First-principles data

Compound; Symmetry; Case; Functional; Remark; Result
CH₃CH₂OH_ads + N(CH₃)₂_ads → HN(CH₃)₂_ads + CH₃CH₂O_ads over W(110); -; -; harmonic transition-state theory on RPBE//rev-vdW-DF2; -; "200 °C forward rate constant per site at unit coverages, log10(k/s⁻¹) 8.4; 300 °C forward rate constant per site at unit coverages, log10(k/s⁻¹) 9.2; 400 °C forward rate constant per site at unit coverages, log10(k/s⁻¹) 9.7; base-10 logarithm of the per-site reverse rate constant in s⁻¹ at 300 °C and unit coverages 3.6"
cubic Sc₂O₃; Ia3̄; F(O)–Hᵢ pair, most stable configuration of each charge state; r2SCAN; "the pair may not be bound; not checked against measurements"; "E(2+/0) - E_VBM 2.67 eV; linear pressure coefficient of ε(+2/0) − E_VBM -1 meV/GPa; pressure coefficient of E_C − ε(+2/0) 9 meV/GPa"
bare TiN(100); -; "reaction [C2H6N]* + Ru(PhEt)(Et-chd) → [C2H6N]Ru(PhEt)* + Et-chd (Ru(PhEt)(Et-chd) = (1-ethyl-1,4-cyclohexadiene)(ethylbenzene)ruthenium) at a full inhibitor layer of bis(dimethylamino)dimethylsilane (bound by SiMe2(NMe2)2 → SiC4H12N* + C2H6N*; 1.1 per nm²), less one molecule per cell,, 1.78 nm² cell, gas at 10 Pa"; transition-state theory on rev-vdW-DF2//r²SCAN+rVV10; "not checked against measurements; from a constrained structure, not a true saddle; its electronic state is in doubt; with estimated vibrations"; log10(k/s⁻¹) from the adsorbed state at 250 °C -22.7
gas-phase reaction between MoO₂F₂ and SiH₃ yielding MoO₂F and SiH₃F by abstraction; -; -; PBE0-D3(BJ)//ωB97X-D3(BJ); "the same calculation in ωB97M-V missed its lab check on activation energies; a far lower saddle may exist"; activation enthalpy ΔH‡ at 298 K for the doublet pathway from isolated reactants -13.2 kJ mol⁻¹
interstitially dissolved O in the subsurface region of NiAl(110) terminated by Al and Ni; -; O coverage 5.7 atoms/nm² (4 per cell), most weakly bound atom at its most stable subsurface site within 2.15 Å of the surface, the rest staying adsorbed; BEEF-vdW on rescaled rev-vdW-DF2 geometries; "the same calculation in rev-vdW-DF2 missed its lab check on pure metals; reference state: metastable, as a structure with another adatom moved lies lower"; energy referenced to oxygen adsorbed on the surface 1.48 eV
Si(111), with one H on each top Si atom; -; etch step (*Si)GeHF2 → *SiF + GeHF(g) (GeHF leaving), 1.15 nm² cell; r²SCAN+rVV10; -; "ZPE correction to E_a -0.05 eV; ZPE correction to the reaction energy with products fully separated -0.08 eV"
gaseous Fe(NO); -; name: nitrosyliron; PBE0-D3(BJ)//ωB97X-D3(BJ); "not checked against measurements; a ground state's spin is unsure"; "vertical ionization energy 7.37 eV; IE_ad 7.24 eV; VEA 1.19 eV; adiabatic electron affinity EA_ad 1.23 eV"
clean Co(0001) single-crystal surface; -; ordered monolayer of the thiol C4H10S (R-SH → RS* + ½ H2, R = butyl), surface density 4.76 molecules per nm², 1 in each cell; rev-vdW-DF2; this kind of calculation missed its lab check; z_max(molecules) − z_max(uncoated surface), excluding H atoms 5.9 Å
wurtzite GaN; P63mc; F on N's site next to interstitial H, charge +1, atom: F with 2 Ga at 1.93 to 1.94 Å, part of the defect; r²SCAN ΔSCF; such values missed their lab check, which had only other elements; "F 1s XPS chemical shift vs. F on the N site (q = +2) -1.15 eV; F 1s initial-state CLS vs. F_N (q = +2) -1.57 eV; final-state contribution to the F 1s core-level shift relative to F on the N site in charge state +2 0.42 eV"
Si at the Σ11 (113)[1-10] symmetric tilt grain boundary in fcc Cu; -; one solute atom per 0.85 nm²; r2SCAN; not checked against measurements; solute segregation energy at the fracture surface, lowest-energy site of both surfaces, relative to a substitutional site in bulk Cu (negative means attraction to the surface) -0.47 eV
periodic bulk crystal of AlF₃; R-3c; etch reaction AlF3(s) + Hhfac(g) → AlF2(hfac)(g) + HF(g); r²SCAN+rVV10; -; net reaction energy per atom removed 2.48 eV
monoclinic ZrO2; P21/c; Bi on Zr's site, in the growth that favours it most, with chemical potentials relative to the elements of -1.56 eV for Bi and -9.04 eV for Zr; r²SCAN with HSE06 band edges; not checked against measurements; "defect formation energy ΔH_D,q (q = +1, E_F = E_V) -0.54 eV; defect formation energy ΔH_D,q (q = 0, E_F = E_V) 1.47 eV; defect formation energy ΔH_D,q (q = -1, E_F = E_V) 3.41 eV; formation energy with the Fermi level at midgap 0.81 eV"
the gas-phase dissociative ionization e⁻ + Ru(EtCp)Et(CO) → Ru(EtCp)(CO) + C2H5⁺ + 2 e⁻; -; -; ωB97M-V//ωB97X-D3(BJ); not checked against measurements; thermochemical threshold E_th(0 K) 10.94 eV
lutetium–bismuth neutral-atom pair in isolation; -; state: lowest found, energy reference: free atoms; scalar-relativistic ωB97M-V; "not checked against measurements; lacks spin-orbit coupling, which matters here"; "interatomic potential energy U(r) at r = 1.2 Å 146.1 eV; interatomic potential energy U(r) at r = 1.3 Å 97.79 eV; interatomic potential energy U(r) at r = 1.4 Å 65.50 eV; interatomic potential energy U(r) at r = 1.5 Å 43.81 eV; interatomic potential energy U(r) at r = 1.6 Å 29.22 eV; interatomic potential energy U(r) at r = 1.8 Å 12.51 eV"
uncovered (110) face of molybdenum; -; "Si atom (in SiH2; bonded to 2 H, and to 4 Mo of the surface) of the adsorbed product of the step SiH2Cl* → SiH2* + Cl* (earlier: SiH2Cl2 dissociates at its bond to Cl), coverage 0.89 × 10¹⁴ cm⁻²"; r²SCAN ΔSCF on r²SCAN+rVV10 geometries; "its lab check passed, but had no case like this; the product may have lower forms"; BE(Si 2p3/2) relative to the Fermi edge with single-line experimental calibration 99.11 eV
brookite TiO₂:Hf (3 Hf_Ti in 8 f.u.); -; single quasirandom configuration, fully relaxed at zero pressure; LDA; "the same calculation in r2SCAN+rVV10 missed its lab check; these methods wrongly put other TiO2 phases below rutile; the brookite cell's phonons weren't tested"; energy relative to rutile -33.7 meV per formula unit
gas-phase ion-pair formation e⁻ + AsCl2(OEt) → AsCl2⁻ + OEt⁺ (rearranged) + e⁻; -; -; r²SCAN-D4//ωB97X-D3(BJ); "not checked against measurements; a ground state's spin is unsure"; thermochemical threshold E_th(0 K) 7.80 eV
polar orthorhombic (Pca21) ZrO2 with Se on 6.25% of the anion sites; -; zero stress, Zr₃₂O₆₀Se₄ supercell, single domain, axis 1 ∥ long axis, axis 3 ∥ P (fluorite reference); HSE06; not checked against measurements; "C11 327 GPa; C22 354 GPa; C33 284 GPa; C23 102 GPa; C13 85 GPa; C12 123 GPa"
fluorosilicate glass (SiOF) with 7% F (modelled as Si36F8O68); -; one Xe atom, at one cell's bottleneck, in a ring of 7 Si and 7 O atoms, centred 2.47 Å from the nearest atom of the undisturbed glass, closest contact Xe to O 2.94 Å, at the transition state; r²SCAN+rVV10; the glass is a bond-switching model; "ω_harm of the guest (highest mode, fixed host) 140 cm-1; 2nd highest harmonic frequency of the guest (host atoms fixed) 110 cm-1"
gaseous CH3CF2; -; name: 1,1-difluoroethyl radical; CCSD(T)//ωB97X-D3(BJ); -; "IE_ad 7.76 eV; adiabatic electron affinity EA_ad 0.73 eV"
rhombohedral Sb₂Te₃; -; Tiᵢ; r²SCAN+rVV10; this charge state isn't settled; "nearest-neighbour distance d_NN of Ti (neighbour: Te), charge +2 2.83 Å; nearest-neighbour distance d_NN of Ti (neighbour: Te), charge +1 2.74 Å"
hcp Ru(101̄1) after random deposition of 7.6 O atoms per nm² and a subsequent anneal; -; mean of 2 samples, cut with its top layer 0.34 Å above the next, 105 Å² surface cell; r2SCAN; -; mean interatomic distance of bonded Ru–O pairs linking added atoms and substrate 2.06 Å
gaseous CF3CF=CH2; -; name: 2,3,3,3-tetrafluoropropene; ωB97X-D3(BJ); -; E_ZPE 1.360 eV
gas-phase reaction SbH2(vinyl) → SbH3 + C2H2; -; -; CCSD(T)//PBE0-D3(BJ); not checked against measurements; ΔH_298K for the reaction 144.3 kJ mol⁻¹